DFT results

Task: estimate the ωB97M-V//ωB97X-D3(BJ) result for GeCl3OCH3 + CH3OH → GeCl2(OCH3)2 + HCl (gas-phase protonolysis).
Answer: transmission coefficient κ (Eckart tunneling, highest TS, 100 °C) 1, transmission coefficient κ (Eckart tunneling, highest TS, 200 °C) 1, transmission coefficient κ (Eckart tunneling, highest TS, 300 °C) 1 and transmission coefficient κ (Eckart tunneling, highest TS, 400 °C) 1

Q: What does ωB97M-V//ωB97X-D3(BJ) give for Ta(CH3)3Cl2 + CH3SH → Ta(CH3S)(CH3)2Cl2 + CH4 (gas-phase protonolysis)?
A: The transmission coefficient κ (Eckart tunneling, highest TS, 100 °C) is 2, the transmission coefficient κ (Eckart tunneling, highest TS, 200 °C) is 1.5, the transmission coefficient κ (Eckart tunneling, highest TS, 300 °C) is 1.3 and the transmission coefficient κ (Eckart tunneling, highest TS, 400 °C) is 1.2.

Q: What does ωB97M-V//ωB97X-D3(BJ) give for SiF(OH)3 + H2O → Si(OH)4 + HF (gas-phase protonolysis)?
A: The transmission coefficient κ (Eckart tunneling, highest TS, 100 °C) is 1.2, the transmission coefficient κ (Eckart tunneling, highest TS, 200 °C) is 1.1, the transmission coefficient κ (Eckart tunneling, highest TS, 300 °C) is 1.1 and the transmission coefficient κ (Eckart tunneling, highest TS, 400 °C) is 1.

Q: What does ωB97M-V//ωB97X-D3(BJ) give for the gas-phase oxidative addition Ru(CH2CHCH2)2 + CH3OH → RuH(CH2CHCH2)2(CH3O)?
A: The transmission coefficient κ (Eckart tunneling, highest TS, 100 °C) is 1.8, the transmission coefficient κ (Eckart tunneling, highest TS, 200 °C) is 1.4, the transmission coefficient κ (Eckart tunneling, highest TS, 300 °C) is 1.3 and the transmission coefficient κ (Eckart tunneling, highest TS, 400 °C) is 1.2.

Task: estimate the ωB97M-V//ωB97X-D3(BJ) result for the vapor-phase conversion of SiHF3 and SiH4 into SiH2F2 and SiH3F by exchange of ligands.
Answer: transmission coefficient κ (Eckart tunneling, highest TS, 100 °C) 1, transmission coefficient κ (Eckart tunneling, highest TS, 200 °C) 1, transmission coefficient κ (Eckart tunneling, highest TS, 300 °C) 1 and transmission coefficient κ (Eckart tunneling, highest TS, 400 °C) 1

Q: What does ωB97M-V//ωB97X-D3(BJ) give for the vapor-phase conversion of Mo(CH3)3Cl2 and Al(CH3)3 into Mo(CH3)4Cl and Al(CH3)2Cl by exchange of ligands?
A: The transmission coefficient κ (Eckart tunneling, highest TS, 100 °C) is 1, the transmission coefficient κ (Eckart tunneling, highest TS, 200 °C) is 1, the transmission coefficient κ (Eckart tunneling, highest TS, 300 °C) is 1 and the transmission coefficient κ (Eckart tunneling, highest TS, 400 °C) is 1.

Q: What does ωB97M-V//ωB97X-D3(BJ) give for the protonolysis reaction MoF6 + CH3C(O)OH → Mo(CH3C(O)O)F5 + HF in the gas phase?
A: The transmission coefficient κ (Eckart tunneling, highest TS, 100 °C) is 1, the transmission coefficient κ (Eckart tunneling, highest TS, 200 °C) is 1, the transmission coefficient κ (Eckart tunneling, highest TS, 300 °C) is 1 and the transmission coefficient κ (Eckart tunneling, highest TS, 400 °C) is 1.

Q: What does ωB97M-V//ωB97X-D3(BJ) (ωB97X-V for some structures) give for ReCl5 + HI → ReCl4I + HCl (gas-phase protonolysis)?
A: The transmission coefficient κ (Eckart tunneling, highest TS, 100 °C) is 1.4, the transmission coefficient κ (Eckart tunneling, highest TS, 200 °C) is 1.2, the transmission coefficient κ (Eckart tunneling, highest TS, 300 °C) is 1.2 and the transmission coefficient κ (Eckart tunneling, highest TS, 400 °C) is 1.1.

Q: What does ωB97M-V//ωB97X-D3(BJ) give for the gas-phase protolysis Ni(EtCp)2 + HCOOH → Ni(EtCp)(HCOO) + EtCpH (EtCpH: 1-ethylcyclopentadiene)?
A: The transmission coefficient κ (Eckart tunneling, highest TS, 100 °C) is 4.6, the transmission coefficient κ (Eckart tunneling, highest TS, 200 °C) is 2.5, the transmission coefficient κ (Eckart tunneling, highest TS, 300 °C) is 1.9 and the transmission coefficient κ (Eckart tunneling, highest TS, 400 °C) is 1.6.

Q: What does ωB97M-V//ωB97X-D3(BJ) give for WCl2F3 + HF → WClF4 + HCl (gas-phase protonolysis)?
A: The transmission coefficient κ (Eckart tunneling, highest TS, 100 °C) is 1, the transmission coefficient κ (Eckart tunneling, highest TS, 200 °C) is 1, the transmission coefficient κ (Eckart tunneling, highest TS, 300 °C) is 1 and the transmission coefficient κ (Eckart tunneling, highest TS, 400 °C) is 1.

Q: What does ωB97M-V//ωB97X-D3(BJ) give for SiH2I2 + CH3SH → SiH2ISCH3 + HI (gas-phase protonolysis)?
A: The transmission coefficient κ (Eckart tunneling, highest TS, 100 °C) is 1, the transmission coefficient κ (Eckart tunneling, highest TS, 200 °C) is 1, the transmission coefficient κ (Eckart tunneling, highest TS, 300 °C) is 1 and the transmission coefficient κ (Eckart tunneling, highest TS, 400 °C) is 1.

Q: What does ωB97M-V//ωB97X-D3(BJ) give for the formation of RhH(CH2CHCH2)(SiCl3)(CO)2 from Rh(CH2CHCH2)(CO)2 and SiHCl3 by gas-phase oxidative addition?
A: The transmission coefficient κ (Eckart tunneling, highest TS, 100 °C) is 1, the transmission coefficient κ (Eckart tunneling, highest TS, 200 °C) is 1, the transmission coefficient κ (Eckart tunneling, highest TS, 300 °C) is 1 and the transmission coefficient κ (Eckart tunneling, highest TS, 400 °C) is 1.

Task: estimate the ωB97M-V//ωB97X-D3(BJ) result for vapor-phase SiH2Cl2 addition to MoOCl3 producing Mo(SiH2ClO)Cl4.
Answer: transmission coefficient κ (Eckart tunneling, highest TS, 100 °C) 1, transmission coefficient κ (Eckart tunneling, highest TS, 200 °C) 1, transmission coefficient κ (Eckart tunneling, highest TS, 300 °C) 1 and transmission coefficient κ (Eckart tunneling, highest TS, 400 °C) 1

Q: What does ωB97M-V//ωB97X-D3(BJ) give for the gas-phase ligand exchange Rh(Me-amd)(CO)2 + Al(CH3)3 → Rh(CH3)(CO)2 + Al(Me-amd)(CH3)2 (Me-amd: N,N'-dimethylacetamidinate)?
A: The transmission coefficient κ (Eckart tunneling, highest TS, 100 °C) is 1, the transmission coefficient κ (Eckart tunneling, highest TS, 200 °C) is 1, the transmission coefficient κ (Eckart tunneling, highest TS, 300 °C) is 1 and the transmission coefficient κ (Eckart tunneling, highest TS, 400 °C) is 1.

Task: estimate the ωB97M-V//ωB97X-D3(BJ) result for the vapor-phase protonolysis of Ir(acac)(CO)2 with PH3, yielding Ir(PH2)(CO)2 + 4-hydroxypent-3-en-2-one (Hacac: acetylacetone (enol), acac: acetylacetonate).
Answer: transmission coefficient κ (Eckart tunneling, highest TS, 100 °C) 1, transmission coefficient κ (Eckart tunneling, highest TS, 200 °C) 1, transmission coefficient κ (Eckart tunneling, highest TS, 300 °C) 1 and transmission coefficient κ (Eckart tunneling, highest TS, 400 °C) 1

Q: What does ωB97M-V//ωB97X-D3(BJ) give for the vapor-phase conversion of MoO2Cl2 and SiF4 into MoO2ClF and SiClF3 by exchange of ligands?
A: The transmission coefficient κ (Eckart tunneling, highest TS, 100 °C) is 1, the transmission coefficient κ (Eckart tunneling, highest TS, 200 °C) is 1, the transmission coefficient κ (Eckart tunneling, highest TS, 300 °C) is 1 and the transmission coefficient κ (Eckart tunneling, highest TS, 400 °C) is 1.

Task: estimate the ωB97M-V//ωB97X-D3(BJ) result for Ti(OH)2F2 + H2O → Ti(OH)3F + HF (gas-phase protonolysis).
Answer: transmission coefficient κ (Eckart tunneling, highest TS, 100 °C) 1, transmission coefficient κ (Eckart tunneling, highest TS, 200 °C) 1, transmission coefficient κ (Eckart tunneling, highest TS, 300 °C) 1 and transmission coefficient κ (Eckart tunneling, highest TS, 400 °C) 1

Q: What does ωB97M-V//ωB97X-D3(BJ) give for the vapor-phase conversion of W(CH3)6 and GeH4 into WH(CH3)5 and GeH3CH3 by exchange of ligands?
A: The transmission coefficient κ (Eckart tunneling, highest TS, 100 °C) is 1, the transmission coefficient κ (Eckart tunneling, highest TS, 200 °C) is 1, the transmission coefficient κ (Eckart tunneling, highest TS, 300 °C) is 1 and the transmission coefficient κ (Eckart tunneling, highest TS, 400 °C) is 1.

Task: estimate the ωB97M-V//ωB97X-D3(BJ) result for the gas-phase ligand exchange NbH3F2 + SiH4 → NbH4F + SiH3F.
Answer: transmission coefficient κ (Eckart tunneling, highest TS, 100 °C) 1, transmission coefficient κ (Eckart tunneling, highest TS, 200 °C) 1, transmission coefficient κ (Eckart tunneling, highest TS, 300 °C) 1 and transmission coefficient κ (Eckart tunneling, highest TS, 400 °C) 1

Task: estimate the ωB97M-V//ωB97X-D3(BJ) result for the gas-phase silylation Ru(acac)2(CO)2 + SiH2Cl2 → Ru(SiHCl2)(acac)(CO)2 + Hacac (Hacac: acetylacetone (enol), acac: acetylacetonate).
Answer: transmission coefficient κ (Eckart tunneling, highest TS, 100 °C) 1.4, transmission coefficient κ (Eckart tunneling, highest TS, 200 °C) 1.2, transmission coefficient κ (Eckart tunneling, highest TS, 300 °C) 1.1 and transmission coefficient κ (Eckart tunneling, highest TS, 400 °C) 1.1

Q: What does ωB97M-V//ωB97X-D3(BJ) give for the gas-phase protolysis Pt(CH3)(NH2)2Cp + NH3 → Pt(NH2)3Cp + CH4?
A: The transmission coefficient κ (Eckart tunneling, highest TS, 100 °C) is 4.1, the transmission coefficient κ (Eckart tunneling, highest TS, 200 °C) is 2.2, the transmission coefficient κ (Eckart tunneling, highest TS, 300 °C) is 1.7 and the transmission coefficient κ (Eckart tunneling, highest TS, 400 °C) is 1.4.

Q: What does ωB97M-V//ωB97X-D3(BJ) give for vapor-phase GeH4 addition to RuO4 producing RuO2(GeH3O)(OH)?
A: The transmission coefficient κ (Eckart tunneling, highest TS, 100 °C) is 1.3, the transmission coefficient κ (Eckart tunneling, highest TS, 200 °C) is 1.2, the transmission coefficient κ (Eckart tunneling, highest TS, 300 °C) is 1.1 and the transmission coefficient κ (Eckart tunneling, highest TS, 400 °C) is 1.1.

Q: What does ωB97M-V//ωB97X-D3(BJ) give for the gas-phase protolysis Ti(N(CH3)2)4 + CH3CH(CH3)OH → Ti(CH3CH(CH3)O)(N(CH3)2)3 + HN(CH3)2?
A: The transmission coefficient κ (Eckart tunneling, highest TS, 100 °C) is 1, the transmission coefficient κ (Eckart tunneling, highest TS, 200 °C) is 1, the transmission coefficient κ (Eckart tunneling, highest TS, 300 °C) is 1 and the transmission coefficient κ (Eckart tunneling, highest TS, 400 °C) is 1.

Q: What does ωB97M-V//ωB97X-D3(BJ) give for the gas-phase ligand exchange ReF6 + SiH2Cl2 → ReHF5 + SiHCl2F?
A: The transmission coefficient κ (Eckart tunneling, highest TS, 100 °C) is 1, the transmission coefficient κ (Eckart tunneling, highest TS, 200 °C) is 1, the transmission coefficient κ (Eckart tunneling, highest TS, 300 °C) is 1 and the transmission coefficient κ (Eckart tunneling, highest TS, 400 °C) is 1.

Task: estimate the ωB97M-V//ωB97X-D3(BJ) result for the gas-phase abstraction Co(EtCp)2 + OH → Co(cyclo[C(CHCH3)CHCHCHCH])(EtCp) + H2O.
Answer: transmission coefficient κ (Eckart tunneling, highest TS, 100 °C) 1, transmission coefficient κ (Eckart tunneling, highest TS, 200 °C) 1, transmission coefficient κ (Eckart tunneling, highest TS, 300 °C) 1 and transmission coefficient κ (Eckart tunneling, highest TS, 400 °C) 1

Q: What does ωB97M-V//ωB97X-D3(BJ) give for the gas-phase protolysis Ti(CH3)2Cp2 + HCl → Ti(CH3)Cp2Cl + CH4?
A: The transmission coefficient κ (Eckart tunneling, highest TS, 100 °C) is 1.9, the transmission coefficient κ (Eckart tunneling, highest TS, 200 °C) is 1.5, the transmission coefficient κ (Eckart tunneling, highest TS, 300 °C) is 1.3 and the transmission coefficient κ (Eckart tunneling, highest TS, 400 °C) is 1.2.

Q: What does ωB97M-V//ωB97X-D3(BJ) give for the gas-phase formation of Co(SiCl3)(CO)3 and SiCl3CH2CHCH2 from Co(CH2CHCH2)(CO)3 and Si2Cl6 by silylation?
A: The transmission coefficient κ (Eckart tunneling, highest TS, 100 °C) is 1, the transmission coefficient κ (Eckart tunneling, highest TS, 200 °C) is 1, the transmission coefficient κ (Eckart tunneling, highest TS, 300 °C) is 1 and the transmission coefficient κ (Eckart tunneling, highest TS, 400 °C) is 1.

Task: estimate the ωB97M-V//ωB97X-D3(BJ) result for the gas-phase ligand exchange Rh(hfac)(CO)2 + SiH2Cl2 → RhH(CO)2 + SiHCl2OC(CF3)(CHC(CF3)(O)) (hfac: hexafluoroacetylacetonate).
Answer: transmission coefficient κ (Eckart tunneling, highest TS, 100 °C) 1, transmission coefficient κ (Eckart tunneling, highest TS, 200 °C) 1, transmission coefficient κ (Eckart tunneling, highest TS, 300 °C) 1 and transmission coefficient κ (Eckart tunneling, highest TS, 400 °C) 1

Task: estimate the ωB97M-V//ωB97X-D3(BJ) result for PtF6 + SiH3N(CH3)2 → Pt(N(CH3)2)F5 + SiH3F (ligand exchange, gas phase).
Answer: κ_Eck (highest-energy TS, triplet channel, 100 °C) 1, κ_Eck (highest-energy TS, triplet channel, 200 °C) 1, κ_Eck (highest-energy TS, triplet channel, 300 °C) 1 and κ_Eck (highest-energy TS, triplet channel, 400 °C) 1

Q: What does ωB97M-V//ωB97X-D3(BJ) give for B(CH3)(OCH3)2 + CH3OH → B(OCH3)3 + CH4 (gas-phase protonolysis)?
A: The transmission coefficient κ (Eckart tunneling, highest TS, 100 °C) is 5.7, the transmission coefficient κ (Eckart tunneling, highest TS, 200 °C) is 2.6, the transmission coefficient κ (Eckart tunneling, highest TS, 300 °C) is 1.8 and the transmission coefficient κ (Eckart tunneling, highest TS, 400 °C) is 1.5.

Q: What does ωB97M-V//ωB97X-D3(BJ) give for the gas-phase ligand exchange RuOF4 + Al(CH3)2Cl → RuOClF3 + Al(CH3)2F?
A: The transmission coefficient κ (Eckart tunneling, highest TS, 100 °C) is 1, the transmission coefficient κ (Eckart tunneling, highest TS, 200 °C) is 1, the transmission coefficient κ (Eckart tunneling, highest TS, 300 °C) is 1 and the transmission coefficient κ (Eckart tunneling, highest TS, 400 °C) is 1.

Task: estimate the ωB97M-V//ωB97X-D3(BJ) result for the gas-phase ligand exchange Co(acac)2 + AlH(CH3)2 → CoH(acac) + Al(acac)(CH3)2 (acac: acetylacetonate).
Answer: transmission coefficient κ (Eckart tunneling, highest TS, 100 °C) 1, transmission coefficient κ (Eckart tunneling, highest TS, 200 °C) 1, transmission coefficient κ (Eckart tunneling, highest TS, 300 °C) 1 and transmission coefficient κ (Eckart tunneling, highest TS, 400 °C) 1